{"compound": "Cu(110) (clean surface)", "system": "surface Cu atom (bonded to 11 Cu, and to Mo of the adsorbate; 1.1 Å below the adsorbate-free surface's top heavy atom) beside the adsorbed product of the step MoO2Cl2 → MoO2Cl* + Cl*, areal coverage of 0.93 per square nanometer", "method": "PBEsol ΔSCF on r2SCAN+rVV10 geometries", "remark": "its lab check passed, but had no case like this; not fully relaxed in its magnetic state; the product may have lower forms", "Cu 2p3/2 core-level binding energy (CLBE, Fermi-level reference, aligned to one measured peak) [eV]": 932.77, "Cu 2p3/2 CLS relative to the substrate component [eV]": -0.04}
{"compound": "wurtzite aluminum nitride", "space_group": "P6₃mc", "system": "germanium incorporated on the aluminum sublattice complexed with a nitrogen vacancy (Ge_Al–V_N), net magnetization 0 μB (q = -2), 1 μB (q = -3)", "method": "hybrid DFT (HSE06)", "remark": "such barriers missed their lab check, and real ones can be far lower", "classical electron capture barrier at charge -2 from the configuration coordinate diagram [eV]": 0.01, "nonradiative electron capture barrier in the Marcus approximation, charge state -2 before capture [eV]": 0.00}
{"compound": "amorphous-phase SiO₂, θ(F) = 4.1 nm⁻²", "system": "ligand transfer F* + Ga(CH3)3 → CH3* + GaF(CH3)2, which hands CH3 to a top Si atom (originally bonded to 3 O and 1 F), simulation cell with a 1.45 nm² cross-section parallel to the surface", "method": "ωB97M-V//r2SCAN+rVV10", "remark": "r2SCAN+rVV10 missed its lab check on barriers; one patch of a glass that a learned potential made; the surface is metastable, as it has a lower form", "activation energy from the adsorbed state [eV]": 1.40, "energy of the TS referenced to the separated reactants [eV]": 0.77, "transition-state energy relative to the adsorbed products [eV]": 1.29, "overall barrier including desorption (largest rise from any state to a later one) [eV]": 1.40}
{"compound": "gaseous MnCp(CO)(PH3)", "system": "name: carbonyl(cyclopentadienyl)(phosphine)manganese", "method": "PBE0-D3(BJ)//ωB97X-D3(BJ)", "remark": "not checked against measurements; a ground state's spin is unsure", "vertical ionization energy [eV]": 6.22, "IP_ad [eV]": 5.93, "vertical first electron affinity [eV]": 0.17, "electron affinity E(optimized neutral) − E(optimized anion) [eV]": 0.56}
{"compound": "α-gallium nitride", "system": "mercury incorporated on the gallium sublattice (Hg_Ga), charge 0, spin 1/2, about Cs symmetry, nucleus: Ga with 4 N at 1.94 to 1.95 Å, 1.95 Å from the atom with the most spin", "method": "hybrid DFT (HSE06)", "⁶⁹Ga nuclear quadrupole coupling eQV_zz/h [MHz]": 13.7, "quadrupolar asymmetry parameter η_Q": 0.09, "integrated spin magnetization in the atom's Voronoi volume [electrons]": -0.003, "N_s↑ − N_s↓ in the atom's PAW sphere [electrons]": -0.004, "net p-electron spin within the atom's projector augmented-wave sphere [electrons]": -0.008, "d-orbital spin population in the atom's PAW sphere [electrons]": 0.008}
{"compound": "zinc-blende SiGe", "system": "tin incorporated on the germanium sublattice complexed with an interstitial hydrogen atom (Sn_Ge–Hᵢ), an ordered alloy, charge 0, spin 1/2, about C3v symmetry, nucleus: Si with 1 H at 1.56 Å, 3 Ge at 2.39 Å and 1 Sn at 2.85 Å, 2.85 Å from the atom with the most spin", "method": "PBEsol on HSE06 geometries", "remark": "this charge is never the stable one; sensitive to the k-mesh; the isotropic part lacks core polarization", "isotropic HFCC of ²⁹Si [MHz]": -11.0, "axial component b of the ²⁹Si hyperfine tensor (A∥ = a + 2b) [MHz]": -0.65}
{"compound": "α-alumina", "system": "niobium incorporated on the aluminum sublattice (Nb_Al), charge -1, spin 3/2, about C3 symmetry, nucleus: Al with 6 O at 1.87 to 1.98 Å, 2.68 Å from the atom with the most spin", "method": "r2SCAN on HSE06 geometries", "²⁷Al quadrupolar coupling constant [MHz]": 1.71, "integrated spin magnetization in the atom's Voronoi volume [electrons]": 0.015}
{"compound": "EtOH adsorbed on bare monoclinic ZrO2(001)", "system": "adsorbed without dissociation, 0.93/nm²", "method": "r2SCAN+rVV10", "remark": "the surface is metastable, as it has a lower form; at best metastable, as a reacted form is lower in r2SCAN+rVV10", "length of the shortest adsorbate-to-surface O-Zr bond [Å]": 2.35, "shortest hydrogen bond (O-H···O), adsorbate H to acceptor [Å]": 1.72, "largest adsorption-induced change in O-H bond length [Å]": 0.042, "largest adsorption-induced change in C-O bond length [Å]": 0.035, "largest adsorption-induced change in C-H bond length [Å]": -0.012}
{"compound": "zircon-type ZrSiO₄", "system": "lanthanum incorporated on the zirconium sublattice (La_Zr)", "method": "DD-RSH-CAM", "nearest-neighbour La–O distance, charge state +1 [Å]": 2.28, "off-center displacement of La (charge state +1) [Å]": 0.02, "nearest-neighbour La–O distance, charge state -1 [Å]": 2.32, "off-center displacement of La (charge state -1) [Å]": 0.00}
{"compound": "sinoite (disilicon dinitride oxide)", "system": "phosphorus incorporated on the silicon sublattice complexed with phosphorus incorporated on the silicon sublattice (P_Si–P_Si), charge -1, spin 1/2, about C1 symmetry, nucleus: P with 3 N at 1.53 to 1.69 Å and 1 O at 1.59 Å, part of the defect, 4.84 Å from the atom with the most spin", "method": "hybrid DFT (HSE06)", "remark": "this charge is never the stable one; the isotropic part lacks core polarization", "³¹P isotropic hyperfine interaction a_iso [MHz]": -0.28, "³¹P anisotropic hyperfine coupling constant b (A∥ = a + 2b) [MHz]": 0.24}
{"compound": "amorphous oxide with a metal composition of In:Ga:Zn = 2:1:2", "system": "O atom (bonded to 1 In and 3 Zn; 3.38 Å from the defect) at an O vacancy (charge +2; the missing O was bonded to 1 In, 1 Ga and 1 Zn; nearest metals Zn at 2.7 Å, Zn at 2.7 Å, Ga at 2.8 Å, In at 3.1 Å and Ga at 3.6 Å)", "method": "DFT (r2SCAN)", "remark": "not checked against measurements; a learned potential made the glass; includes a lasting rearrangement of the glass; without the cell's charged background, about 0.2 eV higher per unit of positive charge; with the core hole its sign may differ", "initial-state O 1s core-level binding energy shift relative to the O average in the defect-free film [eV]": 0.31, "O 1s binding energy shift in the initial-state approximation, relative to the same atom without the defect [eV]": 0.13}
{"compound": "monoclinic HfO2", "space_group": "P21/c", "system": "Mg on Hf's site next to W on Hf's site, charge -1, spin 1/2, about C1 symmetry, nucleus: Hf with 7 O at 2.04 to 2.24 Å, 3.48 Å from the atom with the most spin", "method": "PBEsol on HSE06 geometries", "remark": "hardly checked against measurements for such a metal; the isotropic part lacks core polarization", "¹⁷⁷Hf isotropic hyperfine parameter a_iso [MHz]": 7.57, "¹⁷⁷Hf anisotropic hyperfine parameter b (A∥ = a + 2b) [MHz]": 0.20}